a-Si$_{3}$N$_{4}$ with an areal density of 4.3 per nm² for NH$_{2}$ and 4.3 per nm² for NH, MoO2Br2 adsorbed, lateral cell area: 1.16 nm² by optB88-vdW//r²SCAN+rVV10 (remark: not checked against measurements; one patch of a glass that a learned potential made; the slab has a lower form) -> molecular adsorption energy (negative if bound) -1.52 eV
clean Ru(0001) surface, NH3 adsorbed on a full inhibitor layer of acetic acid (bound by AcOH → C2H3O2* + ½ H2; 7.6 per nm²), lateral cell area: 1.57 nm² by rev-vdW-DF2//r²SCAN+rVV10 (remark: r2SCAN+rVV10 missed its lab check on layers' densities and losses; includes a rearrangement of the surface) -> molecular adsorption energy (negative if bound) -0.39 eV
a-SiO$_{2}$ slab with 4.1 surface OH per nm², Mo(CO)6 adsorbed on a full inhibitor layer of butylphosphonic acid (bound by BuPO3H2 + OH* → PC4H10O3* + H2O; 3.4 per nm²), less one molecule per cell,, lateral cell area: 1.45 nm² by optB88-vdW//r²SCAN+rVV10 (remark: not checked against measurements; one patch of a glass that a learned potential made; the slab has a lower form) -> molecular adsorption energy (negative if bound) -1.26 eV
a-HfO$_{2}$ slab with 6.7 surface OH per nm², isopropoxodimethylaluminium adsorbed, lateral cell area: 1.19 nm² by HSE06-D3(BJ)//r²SCAN+rVV10 (remark: not checked against measurements; includes a rearrangement of the surface; one patch of a glass that a learned potential made) -> molecular adsorption energy (negative if bound) -2.84 eV
a-Ta$_{2}$O$_{5}$ slab with 4.7 surface OH per nm², tetrakis(dimethylamido)hafnium adsorbed on a full inhibitor layer of (dimethylamino)trimethylsilane (bound by SiMe3(NMe2) + H* → SiC3H9* + C2H7N; 3.9 per nm²), lateral cell area: 1.27 nm² by r²SCAN+rVV10 (remark: not checked against measurements; one patch of a glass that a learned potential made; the slab has a lower form) -> molecular adsorption energy (negative if bound) -0.69 eV
a-Al$_{2}$O$_{3}$ slab with 7.2 surface OH per nm², tetrakis(dimethylamido)hafnium adsorbed on a full inhibitor layer of acetylacetone (enol) (bound by Hacac + OH* → C5H7O2* + H2O; 3.6 per nm²), lateral cell area: 1.11 nm² by rev-vdW-DF2//r²SCAN+rVV10 (remark: not checked against measurements; includes a rearrangement of the surface; one patch of a glass that a learned potential made; the slab has a lower form) -> molecular adsorption energy (negative if bound) -0.57 eV
bare TiN(100), dicarbonyl(methylcyclopentadienyl)(nitrosyl)molybdenum adsorbed on a full inhibitor layer of butanethiol (bound by BuSH → C4H9S* + ½ H2; 5.6 per nm²), less one molecule per cell,, 1.78 nm² cell by optB88-vdW//r²SCAN+rVV10 (remark: not checked against measurements; the reference layer relaxed to a lower form) -> molecular adsorption energy (negative if bound) -0.75 eV
bare W(110), HfCl4 adsorbed on a full inhibitor layer of 2,2,6,6-tetramethyl-3,5-heptanedione (enol) (bound by Hthd → C11H19O2* + ½ H2; 1.3 per nm²), less one molecule per cell,, 1.48 nm² cell by optB88-vdW//r²SCAN+rVV10 (remark: not checked against measurements) -> molecular adsorption energy (negative if bound) -2.95 eV
clean Cu(111) surface, trimethylamine adsorbed, lateral cell area: 0.88 nm² by optB88-vdW//r²SCAN+rVV10 (remark: not checked against measurements) -> molecular adsorption energy (negative if bound) -0.89 eV